compound & space group & functional & result \\
\hline
Ti-Mo-Cu compound Ti$_{5}$MoCu$_{4}$ & P4/mmm, no. 123 & GGA-PBEsol & mean atomic volume 14.3 Å³/atom \\
HgSc4As4Se & R3m, No. 160 & GGA-PBEsol & ΔH$_{f}$ -0.71 eV/atom \\